DFT results

zinc-blende gallium(III) arsenide (F-43m), (Cu<sub>Ga</sub> + Vac<sub>As</sub>) complex, charge -1, atom: Cu with 3 As at 2.30 to 2.31 Å, part of the defect by r2SCAN ΔSCF (remark: such values missed their lab check, which had only other elements; one k-point can split like atoms by about 0.3 eV) -> Cu 2p binding energy minus that of copper substituting for gallium in charge state -2 0.41 eV, Cu 2p initial-state CLS vs. Cu_Ga (q = -2) 0.11 eV, final-state contribution to the Cu 2p core-level shift relative to Cu on the Ga site in charge state -2 0.30 eV